Simulation summary

Crystal, Case, Theory, Remark, Bond cleavage energy at 0 K [eV]
the gas-phase dissociation WH3 → WH2 + H, -, B2GP-PLYP-D3(BJ)//ωB97X-D3(BJ), not checked against measurements, 2.86
F atom loss from gaseous RuO2F2 to form RuO2F, -, ωB97M-V//ωB97X-D3(BJ), not checked against measurements, 3.06
gas-phase dissociation HfCpCl → HfCp + Cl, -, PBE0-D3(BJ)//ωB97X-D3(BJ), not checked against measurements; a ground state's spin is unsure, 5.47
gas-phase dissociation CuCp(NCMe) → Cu(NCMe) + Cp, NCMe: acetonitrile, B2GP-PLYP-D3(BJ)//ωB97X-D3(BJ), not checked against measurements, 3.58
gas-phase dissociation BH3(py) → BH2(py) + H, py: pyridine, B2GP-PLYP-D3(BJ)//ωB97X-D3(BJ), not checked against measurements, 3.05
Cl atom loss from gaseous ScFCl2 to form ScFCl, -, CCSD(T)//ωB97X-D3(BJ), not checked against measurements, 5.33
reaction Si2H5Cl(g) → SiH2Cl(g) + SiH3(g), parent molecule: chlorodisilane, PBE0-D3(BJ)//ωB97X-D3(BJ), not checked against measurements, 3.15
I atom loss from gaseous GaCl2I to form GaCl2, -, CCSD(T)//ωB97X-D3(BJ), not checked against measurements, 2.91
Cl atom loss from gaseous SiH2FCl to form SiH2F, -, r2SCAN-D4//ωB97X-D3(BJ), not checked against measurements, 4.79
gas-phase dissociation AsH2(OiPr) → AsH2 + OiPr, -, r2SCAN-D4//ωB97X-D3(BJ), not checked against measurements, 2.64
F atom loss from gaseous GaOF to form GaO, -, B2GP-PLYP-D3(BJ)//ωB97X-D3(BJ), not checked against measurements, 4.88
gas-phase dissociation Ru(CO)3(thf) → Ru(CO)3 + THF, thf: tetrahydrofuran, r2SCAN-D4//ωB97X-D3(BJ), not checked against measurements, 1.33
reaction AlCl3(OH2)(g) → AlCl3(g) + H2O(g), -, B2GP-PLYP-D3(BJ)//ωB97X-D3(BJ), not checked against measurements, 1.11
gas-phase dissociation AlH2(OMe) → AlH2 + OCH3, -, r2SCAN-D4//ωB97X-D3(BJ), not checked against measurements, 4.64
the gas-phase dissociation SnH3(CF3) → SnH2(CF3) + H, -, CCSD(T)//ωB97X-D3(BJ), not checked against measurements, 3.24
gas-phase dissociation Ni(MeCp)(allyl) → Ni(allyl) + MeCp, -, ωB97M-V//ωB97X-D3(BJ), not checked against measurements, 3.69
splitting of a free [CuBr]2 molecule into two separate CuBr monomers, -, CCSD(T)//ωB97X-D3(BJ), not checked against measurements, 2.44
the gas-phase dissociation WO2H(OiPr) → W(O)H(OiPr) + O, -, ωB97M-V//ωB97X-D3(BJ), not checked against measurements, 7.29
gas-phase dissociation GaMe(OSiMe3) → GaMe + OSiMe3, -, r2SCAN-D4//ωB97X-D3(BJ), not checked against measurements, 3.15
reaction AlH3(OH2)(g) → AlH3(g) + H2O(g), -, CCSD(T)//ωB97X-D3(BJ), not checked against measurements, 0.75
gas-phase dissociation SiMe(NMe2)2 → SiMe(NMe2) + NMe2, -, ωB97M-V//ωB97X-D3(BJ), not checked against measurements, 2.10
gas-phase dissociation GeCl3(NHMe) → GeCl2(NHMe) + Cl, -, r2SCAN-D4//ωB97X-D3(BJ), not checked against measurements, 3.69
I atom loss from gaseous SnClI to form SnCl, -, PBE0-D3(BJ)//ωB97X-D3(BJ), not checked against measurements, 2.76
gas-phase dissociation In(NEtMe)2 → In(NEtMe) + NEtMe, -, PBE0-D3(BJ)//ωB97X-D3(BJ), not checked against measurements, 0.61
the gas-phase dissociation Sr(O2CH)2 → Sr(O2CH) + O2CH, -, CCSD(T)//ωB97X-D3(BJ), not checked against measurements, 5.74
the gas-phase dissociation Si(SH)2 → Si(SH) + SH, -, r2SCAN-D4//ωB97X-D3(BJ), not checked against measurements, 3.48
the gas-phase dissociation HOCH2CH2OH → HOCHCH2OH + H, parent molecule: ethylene glycol, ωB97M-V//ωB97X-D3(BJ), not checked against measurements, 3.96
the gas-phase dissociation IrCp(cod) → IrCp + cod, "cod: 1,5-cyclooctadiene", PBE0-D3(BJ)//ωB97X-D3(BJ), not checked against measurements, 5.32
gas-phase dissociation Hf(SiMe3)(OMe)3 → Hf(OMe)3 + SiMe3, -, PBE0-D3(BJ)//ωB97X-D3(BJ), not checked against measurements, 2.72
reaction Rh(C2H4)(CO)(g) → Rh(CO)(g) + C2H4(g), -, B2GP-PLYP-D3(BJ)//ωB97X-D3(BJ), not checked against measurements, 1.39
S atom loss from gaseous MoOS2 to form MoOS, -, CCSD(T)//ωB97X-D3(BJ), not checked against measurements; some of this molecule's thresholds have a large triples correction, 4.28
F atom loss from gaseous RuOF to form RuO, -, B2GP-PLYP-D3(BJ)//ωB97X-D3(BJ), not checked against measurements; a ground state's spin is unsure; spin-contaminated, 4.66